Computed values

formula & symmetry & theory & computed band gap [eV] \\
\hline
triclinic Hg8Sb3O4F15 & P-1, no. 2 & HSE06 & 2.5 \\